Computed values

Task: estimate the r2SCAN+U result for Cd1 Cl6 Na1 Pu1 (P-31c).
Answer: μ_Pu 4.72 Bohr magnetons

Q: What does r2SCAN meta-GGA give for BaAu3Ga2 (Cmcm)?
A: The density of states at the Fermi energy including spin-orbit interaction is 0.46 per eV per atom.

Task: estimate the r2SCAN meta-GGA result for Pt7 Si2 Sr3 (R-3m).
Answer: principal EFG component V_zz at the Si site -2.44 ×10²¹ V/m² and EFG asymmetry (Si) 0.00

Task: estimate the r2SCAN+rVV10 result for C28H16Br4N4 (P-1).
Answer: hole effective mass at 18° from the a* axis 3.5 m0, hole effective mass at 19° from the b axis 5.3 m0 and hole effective mass at 20° from the normal to the ab plane 9.4 m0

Task: estimate the r2SCAN shifted to the HSE06 gap result for Cu2 La1 O2 S2 Y1 (P4mm).
Answer: n_o(589 nm) 2.71 and refractive index at 589 nm for light polarized along c 2.54

Task: estimate the r2SCAN meta-GGA result for NaCoZnH6 (P312).
Answer: hole effective mass m_h* in the (001) plane 2.6 m0 and m_h* (∥ c) 9.2 m0

Task: estimate the r2SCAN+rVV10 result for Ga1 I4 In1 Tl2 (P2/m).
Answer: volume per atom 39.8 Å³ per atom

Task: estimate the r2SCAN meta-GGA result for La5 P1 Sn3 (P63/mcm).
Answer: real relative permittivity (n² − k²) at 633 nm 8.9 and ε_2 at 633 nm 16

Task: estimate the r2SCAN+rVV10 result for Ac4BiTe3 (I4/mmm).
Answer: formation energy per atom -1.67 eV per atom

Task: estimate the HSE06 hybrid DFT result for Eu2 F8 Ra1 (C2/m).
Answer: calculated VBM–CBM gap 5.23 eV

Task: estimate the r2SCAN meta-GGA result for α-NaFeO2-type SrHfN2.
Answer: single-crystal elastic constant C11 340 GPa, single-crystal elastic constant C12 83.4 GPa, single-crystal elastic constant C13 73.4 GPa, single-crystal elastic constant C33 369 GPa, single-crystal elastic constant C44 111 GPa and single-crystal elastic constant C14 12.0 GPa

Q: What does r2SCAN meta-GGA give for As2 Pu1 Y1 (R-3m)?
A: The DOS at E_F is 0.087 per eV per atom.